Calculated properties

1. thiospinel MnS4Sc2: r2SCAN me* (DOS) 0.79 m0, effective density of states in the conduction band at 300 K 1.8e+19 cm⁻³, separation between the lowest conduction band and the next one of the same spin 0.07 eV, hole eff. mass 1.0 m0, hole DOS mass mdh 1.7 m0, valence-band effective DOS at 300 K 5.5e+19 cm⁻³
2. K3NaZn2Sn2 [Pm]: r²SCAN + spin-orbit coupling valence-band spin-splitting energy 0.00 meV, spin splitting ΔCB 12 meV